Calculated properties

crystal, space group, method, elastic shear modulus [GPa], elastic modulus (E) [GPa]
LaPd₂BiSb, P4/nmm, r2SCAN, 19, 53
TaNiBe₂B₂, Cmmm, r2SCAN, 168, 407
EuLuN2, P4/nmm, r2SCAN, 86, 216
YbPdGa₂, Cmcm, r2SCAN, 36, 95